{"formula": "InLa3Ru", "sg": "P6_3/mmc, hexagonal", "case": "(10-10) surface, d_slab = 19.5 Å", "xc": "BLYP", "remark": "doubtful: it includes the strain energy of another functional's geometry", "specific surface energy [J/m^2]": 0.48}
{"formula": "HfNbS8Sn2", "case": "2D sheet", "xc": "r2SCAN+D3(BJ)-ATM", "electronic density of states near the Fermi level (within about 0.4 eV) [states/eV per atom]": 0.264}
{"formula": "Hf2Nb2CN2", "sg": "Imm2", "case": "(010) surface, 4.5 Å film", "xc": "PET-OMAD-S (machine-learned potential)", "specific surface energy [J/m^2]": 1.74}
{"formula": "LiP", "sg": "P2_1/c, monoclinic", "case": "Te substitutional on P (Te_P) (4-fold site), 1 of 32 replaced", "xc": "DFT-LDA", "remark": "doubtful", "calculated largest gap near EF [eV]": 0.231}